Calculated properties

atomic H on the Pd(111) surface, the most weakly bound atom of an adsorbed layer of 15.1 H atoms/nm² (9 per cell), with the others left on the surface, most stable site by rev-vdW-DF2 → frozen-host frequency of the lowest-lying of the three vibrational modes of the hydrogen atom 868 1/cm, ν_mid(H) (middle of 3 modes, fixed host) 874 1/cm, frequency ν of the stiffest of the three localized H modes with the host held fixed 1035 1/cm
α-cristobalite SiO2(101) with a single-silanol density of 4.9 nm⁻², band of the Hf-O stretch of OH bonded to Hf (mixed with the bend of OH bonded to Hf; the 2nd highest in wavenumber of 3 such; one mode per cell) at the reacting site before the step Hf-O-H* + ZnEt2 → Hf-O-ZnEt* + C2H6 (earlier: HfCl4 binds at O-H and loses Cl as HCl, then H2O replaces the grafted group's Cl with OH, releasing HCl (three times)), lateral cell size 1.6 nm² by DFT (PBEsol) (remark: such values missed their lab check in r2SCAN+rVV10; less sure, as it couples to atoms that were held) → wave number (harmonic) 617 1/cm
Ru(0001) with hcp-site O at one-quarter-monolayer coverage in a (2×2) arrangement, band of the bend of CH bonded to two C and Pt (the 4th highest in wavenumber of 5 such; 3 modes per cell) at the reacting site after the step Pt(MeCp)Me3 → C9H15Pt* + H* (Pt(MeCp)Me3 dissociates at a C-H bond of the ring's methyl), lateral cell size 1.0 nm² by DFT (PBEsol) (remark: such values missed their lab check in r2SCAN+rVV10; the product may have lower forms) → ω_harm (intensity-weighted mean) 876 1/cm
an O vacancy with added N near the interface of amorphous SiO2 on amorphous InGaZnO4 (model 2), 1.2 Å into the amorphous InGaZnO4 from interface 1 by DFT (r2SCAN) (remark: one site in one model; the defect moves or rebonds away from this site; a nearby site is lower; a lower state of another sort isn't counted; a lower structure may be missing; not checked against measurements) → N binding energy with E_F at the conduction band edge of a-InGaZnO4 (free-atom reference, positive = bound) 4.32 eV
CdF2(111), ligand transfer F* + TiCl4 → Cl* + TiFCl3, which hands Cl to a top Cd atom (originally bonded to 7 F), 1.50 nm² cell by transition-state theory on rev-vdW-DF2//r2SCAN+rVV10 (remark: r2SCAN+rVV10 missed its lab check on barriers; a higher saddle may lie on the way) → log10 of the kinetic constant in s⁻¹ for the adsorbed molecule passing over the barrier at 150 °C 7.2, log10 of the kinetic constant in s⁻¹ for the adsorbed molecule passing over the barrier at 250 °C 8.3, log10 of the kinetic constant in s⁻¹ for the adsorbed molecule passing over the barrier at 350 °C 9.1
TiN(001)/m-HfO2(010)/TiN(001) stack with 7.5 extra O atoms per nm², interstitial H (2.1 Å into the monoclinic HfO2(010) from the electrode's outer plane; nearest its centre are H at 0.0 Å, O at 1.0 Å and O at 1.7 Å) in a stack by PBEsol on r2SCAN geometries (remark: atoms' shifts narrowly missed their lab check; one small model of the interface) → initial-state O 1s BE with the defect minus that without it, for one atom 1.0 Å from the defect center 0.67 eV, initial-state O 1s BE with the defect minus that without it, for one atom 1.7 Å from the defect center 0.08 eV, initial-state O 1s BE with the defect minus that without it, for one atom 2.2 Å from the defect center 0.08 eV, initial-state O 1s BE with the defect minus that without it, for one atom 2.4 Å from the defect center 0.06 eV, initial-state Ti 2p BE with the defect minus that without it, for one atom 2.5 Å from the defect center 0.07 eV, initial-state N 1s BE with the defect minus that without it, for one atom 2.5 Å from the defect center 0.16 eV
zinc-blende SiGe in F-43m, cubic, Cd_Si defect, an ordered alloy, charge 0, spin 1, about C3v symmetry, nucleus: Ge with 3 Si at 2.36 to 2.38 Å and 1 Cd at 2.60 Å, with the most spin, mean of 3 alike by r2SCAN on HSE06 geometries (remark: the ground state is unsure; probably depends on the cell's size) → atomic spin population (Voronoi partitioning) 0.201 electrons
h-BN, (Mg_B–H_i) defect complex, at the measured lattice, charge +1, spin 1/2, about C1 symmetry, nucleus: B with 3 N at 1.44 to 1.45 Å, 1.44 Å from the atom with the most spin by hybrid DFT (HSE06) (remark: in a test radical the isotropic part was over 25% off the all-electron value) → a_iso(¹¹B) -13.6 MHz, dipolar hyperfine coupling T of ¹¹B (A∥ = a_iso + 2T) 4.92 MHz